Simulation summary

r2SCAN run on NbW (space group P4/nmm) finished: absorption of a small sphere in water (400 to 700 nm) = 12 μm²/μm³, absorption of a small sphere in water (700 to 1350 nm) = 4.4 μm²/μm³
r2SCAN run on Ba3Al(BO3)3 (space group R-3) finished: elastic constant (C11) = 151 GPa, elastic constant (C12) = 58.5 GPa, elastic constant (C13) = 62.3 GPa, elastic constant (C33) = 218 GPa, elastic constant (C44) = 49.7 GPa, elastic constant (C14) = 1.7 GPa
r2SCAN+rVV10 run on Ba8SrSb6 (space group R-3) finished: hole mass (in the ab plane) = 0.96 m_e, hole mass (along c) = 0.17 m_e
r2SCAN run on SrPt4B4 (space group I4/m) finished: bulk modulus = 182 GPa
r2SCAN run on HfTaSb (space group I4/mmm) finished: reflectance (450 nm) = 47 %, reflectance (550 nm) = 52 %, reflectance (633 nm) = 49 %, reflectance (650 nm) = 49 %
r2SCAN+rVV10 run on Ba3Au2P4 (space group C2/m) finished: absorption of a small sphere in water (400 to 700 nm) = 15 μm²/μm³, absorption of a small sphere in water (700 to 1350 nm) = 6.7 μm²/μm³
r2SCAN+U+rVV10 run on Mn3FeO8 (space group R-3m) finished: mean Bader charge (Mn) = 2.00 e, mean Bader charge (Fe) = 1.83 e, mean Bader charge (O) = -0.98 e
r2SCAN+rVV10 run on MnSbSe3 (space group Pnma) finished: field gradient Vzz (Mn) = 1.04 ×10²¹ V/m², field gradient's asymmetry (Mn) = 0.75, quadrupole coupling size (Mn) = 8.27 MHz, highest NQR line (Mn) = 2.28 MHz, field gradient Vzz (Sb) = -14.8 ×10²¹ V/m², field gradient's asymmetry (Sb) = 0.20
r2SCAN+rVV10 run on C11H10N4 (space group P-1) finished: mean Bader charge (C) = 0.32 e, mean Bader charge (H) = 0.07 e, mean Bader charge (N) = -1.07 e
r2SCAN+rVV10 run on C10H8F2O2 (space group P1) finished: nearest neighbours (C–H) = 1.08 Å, nearest neighbours (C–F) = 1.35 Å, nearest neighbours (C–O) = 1.35 Å, nearest neighbours (C–C) = 1.38 Å
HSE06 run on Li6MgSn2 (space group Pnnm) finished: calculated band gap with spin-orbit coupling = 0.00 eV
r2SCAN+rVV10 run on C9H10ClCuNO3P (space group P-1) finished: mean electron mass = 4.00 electron masses